First-principles data

At the binary-encounter-Bethe (BEB) theory on Hartree-Fock orbitals with an ωB97M-V threshold level, gaseous PH2(NiPr2) (name: (diisopropylamino)phosphine) (remark: not checked against measurements) shows a k_iz (Maxwellian, T_e = 2 eV) of 6.5e-16 m³/s, a k_iz (Maxwellian, T_e = 3 eV) of 4.6e-15 m³/s, a k_iz (Maxwellian, T_e = 5 eV) of 2.9e-14 m³/s and a k_iz (Maxwellian, T_e = 10 eV) of 1.5e-13 m³/s.
According to binary-encounter-Bethe (BEB) theory on G0W0 levels//ωB97X-D3(BJ), gaseous BF2(OH2) (name: aquadifluoroboron) (remark: not checked against measurements) has a k_iz (Maxwellian, T_e = 2 eV) of 1.7e-16 m³/s, a k_iz (Maxwellian, T_e = 3 eV) of 1.1e-15 m³/s, a k_iz (Maxwellian, T_e = 5 eV) of 6.3e-15 m³/s and a k_iz (Maxwellian, T_e = 10 eV) of 3.5e-14 m³/s.